Computed values

Task: estimate the LAK on r2SCAN geometries result for an O atom (bonded to 1 In and 2 Ga at 1.85 to 2.24 Å) in InGaZnO4 (amorphous, low density, 5.24 g/cm³) (non-defective cell, melt-quench realization 7) (remark: such values missed their lab check; a learned potential made the glass).
Answer: quadrupole coupling C_Q of ¹⁷O 4.81 MHz